[r2SCAN+rVV10] monoclinic Ta₂Te₃(201̄)/cubic SrMg(110) interface: work of separation = 1.16 J/m², shortest distance across = 2.94 Å, contact potential = 1.89 eV
[r2SCAN with HSE06 band edges] ScW/a-SiO₂ interface (remark: a learned potential made the glass; doubtful): hole barrier = 5.89 eV
[r2SCAN+rVV10] Ni(001) in contact with fluorite-type ThO₂(111): spacing = 1.76 Å
[r2SCAN+rVV10] P-3m1 SrZn2As2(0001) on P-3m1 ZrS2(0001): work of separation = 0.382 J/m², shortest distance across = 2.59 Å, interface dipole = -0.654 eV
[r2SCAN+rVV10] orthorhombic BaNb₂O₆(001)/emplectite BiCuS₂(001) interface: work of separation = 0.927 J/m², shortest distance across = 1.98 Å, interface dipole = 0.0780 eV
[r2SCAN+rVV10 with HSE06 band edges] I-42d CuInSe2(110) on P-4m2 HgCdTe2(100) [zincblende (110)]: valence offset (film less substrate) = 0.0148 eV, conduction offset (film less substrate) = 0.324 eV
[r2SCAN+rVV10] Im-3m Cs(110) on F-43m ZnS(110): shortest distance across = 3.29 Å, interface dipole = -1.85 eV
[r2SCAN+rVV10] tetragonal NiSi₃P₄(100)/tetragonal CsAuCl₃(001) interface: work of separation = 0.143 J/m², shortest distance across = 3.24 Å, interface dipole = 0.448 eV
[r2SCAN+rVV10] In2Se3-oct/antimonene van der Waals heterostructure (remark: unreliable, as it has next to no gap): binding energy = 13.5 meV/Å², spacing = 3.53 Å, interface dipole = 0.594 eV
[r2SCAN+rVV10 with HSE06 band edges] tetragonal ZnSnP₂(100) on top of cubic NaCl(100): valence offset (film less substrate) = 2.09 eV, conduction offset (film less substrate) = -2.88 eV
[r2SCAN+rVV10 with HSE06 band edges] cubic Na₂S(111) on top of hexagonal SrIn₂P₂(0001): valence offset (film less substrate) = -2.98 eV, conduction offset (film less substrate) = -0.397 eV
[r2SCAN+rVV10 with HSE06 band edges] Fd-3m LaRh2(110) on Pm-3m Sr3BiN(110) (remark: this method failed a lab check: a barrier's change between two metals on one substrate): electron barrier = 0.321 eV